At the DFT-PBEsol level, the Ti_i defect in hafnon (HfSiO4) (minimum-energy geometry along the jump path) (remark: depends on the cell's size; a rival form or path lies close; not checked against measurements) shows a defect relaxation volume in charge state +4 at EF = E_VBM of 14.4 Å³ and a ΔV_rel (q = +4, EF = EC) of 29.0 Å³.

According to DD-r²SCAN, the (V_N–Ge_Si) defect complex in beta-Si3N4 (ground-state structure at each charge state q) (remark: not checked against measurements) has a V_rel (q = 0) of 1.1 Å³.

At the DD-r²SCAN level, the Rh_Mg defect in MgO (ground-state structure at each charge state q) (remark: not checked against measurements) shows a defect relaxation volume in charge state +1 at EF = E_VBM of 0.8 Å³, a ΔV_rel (q = +1, EF = EC) of 11.1 Å³, a dΔE_f/dε for (001) in-plane biaxial strain (positive in tension), q = +1, εF = 0 at the VBM of -12 meV/% and a formation energy change per unit tensile strain under [110] uniaxial stress, q = +1, EF at the valence band maximum of -6 meV/%.

At the DFT-HSE06 level, a vanadium dopant on an Y site in cubic Y2O3 (ground-state structure at each charge state q) (remark: not checked against measurements) shows a V_rel (q = 0) of -12.2 Å³.

At the DFT-r2SCAN level, the (C_As–As_Ga) defect complex in GaAs (ground-state structure at each charge state q) shows a V_rel (q = 0) of -20.0 Å³, a slope of the defect formation energy versus biaxial strain in the (001) plane (tensile positive) for charge state 0 of 104 meV/% and a strain derivative of the defect formation energy under uniaxial tension along [110], charge state 0 of 51 meV/%.

At the HSEsol level, the Os_Zn defect in ZnO (ground-state structure at each charge state q) (remark: not checked against measurements) shows a defect relaxation volume in charge state +3 at EF = E_VBM of 17.0 Å³, a ΔV_rel (q = +3, EF = EC) of 24.0 Å³, a dΔE_f/dε for (001) in-plane biaxial strain (positive in tension), q = +3, εF = 0 at the VBM of -262 meV/%, a rate of change of the formation energy with uniaxial-stress tensile strain along [100], q = +3, Fermi energy at the valence band edge, lowest value over orientations of -73 meV/% and a maximum strain derivative of the defect formation energy over orientations, uniaxial tension along [100], charge state +3, Fermi level at the VBM of -70 meV/%.

According to DD-r²SCAN, B on Al's site next to Y on Al's site in wurtzite AlN (space group P63mc) (in its lowest form at each charge) (remark: not checked against measurements) has a defect relaxation volume in charge state -1 at EF = E_VBM of 8.8 Å³, a ΔV_rel (q = -1, EF = EC) of 1.8 Å³, a dΔE_f/dε for (001) in-plane biaxial strain (positive in tension), q = -1, εF = 0 at the VBM of -436 meV/%, a rate of change of the formation energy with uniaxial-stress tensile strain along [100], q = -1, Fermi energy at the valence band edge, lowest value over orientations of -218 meV/% and a maximum strain derivative of the defect formation energy over orientations, uniaxial tension along [100], charge state -1, Fermi level at the VBM of -31 meV/%.

At the DFT-r2SCAN level, Br bound to the Al vacancy in Ni3Al (space group Pm-3m, cubic) (bromine with 12 Ni in its first coordination shell) (remark: run without spin, though r2SCAN would give the crystal moments; rough, from a coarse k-mesh) shows a relaxation volume of 6.0 Å³.